DFT results

At the PET-OMat-S (machine-learned potential) level, PdP<sub>2</sub> (palladium diphosphide) [Pa-3] shows an energy of formation of -0.42 eV/atom.
At the BEEF-vdW level, tetragonal cesium lead bromide ((001) plane strained biaxially by +1.2%) shows a mean electron mass of 0.25 m_e.
According to PBEsol, ZnS (zinc sulfide) [R3m] (at the lattice parameters of ZnSe) has a theoretical smallest direct gap of 1.484 eV. When unstrained ZnS (zincblende, F-43m) is measured, the band gap is 3.7 eV (300 K).
At the PET-OMat-S (machine-learned potential) level, Cu<sub>3</sub>Pt<sub>2</sub>Co [Pmmm] shows a bulk modulus of 176 GPa.
At the HSE06 level, Ga<sub>5</sub>NiU [P4/mmm] (remark: not the ground state; doubtful) shows an energy of formation of -0.50 eV/atom.
According to PBEsol, ordered MgS<sub>0.25</sub>Se<sub>0.75</sub> [Amm2] has a mean electron mass of 0.20 m_e.
According to DD-PBE0, C<sub>2</sub>HgN<sub>2</sub>O<sub>2</sub> [C2/m] has a theoretical band gap of 4.85 eV.
At the PBEsol level, CoPd<sub>4</sub>RuSi<sub>3</sub> [Amm2] shows a volume of 13.3 Å³/atom.
At the MACE-MPA-0 (machine-learned potential) level, La2Cu2S5 [P42/m] shows an elastic constant C44 of 16.71 GPa, a Poisson's ratio (Hill average) of 0.364, a longitudinal speed of sound in a polycrystal of 4.546 km/s, a transverse speed of sound in a polycrystal of 2.100 km/s and an elastic Debye temperature of 250.3 K.
According to r2SCAN, Ru<sub>2</sub>V<sub>2</sub>Ti<sub>2</sub>ScZr [P-4m2] has a net moment of 0.00 μB/atom.
At the PBEsol level, MnAg<sub>2</sub>MgO<sub>4</sub> [P2/m] ((001) plane strained biaxially by -0.75%) shows a volume of 11.5 Å³/atom.
According to r2SCAN, SnAuAgO<sub>2</sub> [C2/c] has an elastic Debye temperature of 191.4 K.
According to PET-OMat-S (machine-learned potential), Ge<sub>4</sub>Sn<sub>4</sub>S<sub>2</sub>Te<sub>5</sub>Se [P2/m] has a volume of 27.3 Å³/atom.
At the r2SCAN level, In<sub>3</sub>Ag<sub>2</sub>Au<sub>4</sub> [C2/m] shows an energy of formation of -0.15 eV/atom.
At the rVV10 level, C<sub>4</sub>H<sub>4</sub>GaI<sub>3</sub>N<sub>2</sub> [P-1] ((010) plane strained biaxially by -1.2%) (remark: doubtful) shows a mean electron mass of 3.41 m_e.
According to PET-OMat-S (machine-learned potential), ZnFe<sub>2</sub>W [P4/mmm] (remark: doubtful: it relaxed to a cell whose proportions differ from the given one's by over 8%) has a bulk modulus of 141 GPa.
At the PET-OMat-S (machine-learned potential) level, In<sub>2</sub>CuNi<sub>5</sub> [R-3m] shows a volume of 13.2 Å³/atom.
At the GW (G₀W₀@PBEsol) level, C<sub>7</sub>H<sub>4</sub>BrNO [P2<sub>1</sub>] (at p = 2 GPa) shows a theoretical smallest direct gap of 4.692 eV.
According to vdW-DF, ordered Hf<sub>0.2</sub>Zr<sub>0.8</sub>Zn [P4/mmm] (under uniaxial strain of +1.6% in the [100] direction, other dimensions fixed) has a density of states within about 0.2 eV of the Fermi level of 0.312 states/eV per atom.
At the r2SCAN level, WV<sub>4</sub>C<sub>4</sub>P [R-3m] shows a density of 7.619 g/cm³, a mean distance to the nearest neighbour of 2.112 Å, a lattice constant a of 3.001 Å, a lattice constant c of 39.11 Å and a mean distance from the P site to its 6 nearest neighbours of 2.518 Å.
At the r2SCAN level, Li<sub>3</sub>Nb<sub>4</sub> [P6/mmm] shows a volume of 16.5 Å³/atom.
According to r2SCAN, Pt<sub>5</sub>Ba<sub>6</sub>O<sub>15</sub> [R32] has a volume of 15.7 Å³/atom.
According to PBEsol, Sn<sub>2</sub>InNi<sub>4</sub>Sb [Pmm2] has a lowest optical phonon at the zone centre (negative if imaginary) of 64.74 cm⁻¹.
At the HSE06 level, TaGaPb<sub>4</sub>O<sub>8</sub> [Cmmm] (at p = 2 GPa) shows a lattice constant a of 5.543 Å, a lattice constant b of 12.87 Å, a lattice constant c of 5.539 Å, a density of 10.14 g/cm³ and a mean distance to the nearest neighbour of 2.123 Å.